DFT results

- Fe7Ga (I4/mmm), -1.5% biaxial strain in the (110) plane: PBEsol lowest zone-center optical phonon frequency (negative if imaginary) 152.4 cm⁻¹
- Pt2ZnGa2 (#164): PBEsol lowest zone-center optical phonon frequency (negative if imaginary) 85.90 cm⁻¹, phonon contribution to the basal-plane electrical resistivity at 300 K 9.620 uOhm cm, c-axis resistivity due to electron-phonon scattering at 300 K 13.71 uOhm cm, EPC constant λ 0.380, electron mean free path at 300 K 11.11 nm
- PtPbF6 (#148): r2SCAN lowest zone-center optical phonon frequency (negative if imaginary) 80.20 cm⁻¹
- ordered Sr0.75Ca0.25Se2 (#3), +0.8% uniaxial strain along [001]: HSE06 lowest zone-center optical phonon frequency (negative if imaginary) 52.82 cm⁻¹